DFT results

Crystal & Symmetry & Method & Result \\
\hline
Tl$_{2}$CuF$_{8}$ & C2/m, monoclinic & r²SCAN+U & magnitude of the Cu spin magnetic moment with spin-orbit coupling 0.80 Bohr magnetons \\
BaFeAtO6 & P312 & r²SCAN+U shifted to the HSE06 gap & calculated onset energy in excess of the band gap E$_{g}$ 0.34 eV; energy at which direct absorption first reaches 10 per micrometre 3.53 eV; α$_{direct}$ at λ = 589 nm 0.17 per μm; ideal solar cell efficiency η (thickness L = 0.5 μm, direct absorption) 13.1 % \\
MoCo$_{3}$Al$_{2}$ & P4/mmm, tetragonal & DFT (r2SCAN) & elastic stiffness constant C$_{11}$ 300 GPa; elastic stiffness constant C$_{12}$ 61.1 GPa; elastic stiffness constant C$_{13}$ 134 GPa; elastic stiffness constant C$_{33}$ 289 GPa; elastic stiffness constant C$_{44}$ 169 GPa; elastic stiffness constant C$_{66}$ 132 GPa \\
C$_{16}$H$_{18}$Cl$_{2}$N$_{2}$OZn & P-1, triclinic & r²SCAN+rVV10 & energy spacing of the two uppermost valence bands 0.08 eV \\
ScZr3Al2 & Pnma & DFT (r2SCAN) & cell volume per atom 20.9 Å³ per atom \\
Sc$_{2}$MnPdC & P4/mmm, tetragonal & DFT (r2SCAN) & bare conduction-electron plasma energy E$_{p}$ 3.75 eV; minimum principal-axis bare plasma energy ħω_p,min 3.13 eV; energy of the lowest-lying plasmon 8.63 eV; absorptance averaged over the solar spectrum in the opaque limit 47 %; luminous transmittance T$_{lum}$ for a 10 nm thin film 41 %; spectral extent of optical hyperbolicity 0.00 eV \\
H$_{5}$As$_{3}$O$_{10}$ & P-1, triclinic & r²SCAN+rVV10 & elastic stiffness constant C$_{45}$ -2.2 GPa; elastic stiffness constant C$_{46}$ -12.5 GPa; elastic stiffness constant C$_{56}$ 9.4 GPa \\
Ba$_{2}$Ag$_{2}$Sn & C2/c, monoclinic & DFT (r2SCAN) & minimum Ag–Ag interatomic distance 2.86 Å; minimum Ag–Sn interatomic distance 3.01 Å; minimum Ba–Ag interatomic distance 3.37 Å \\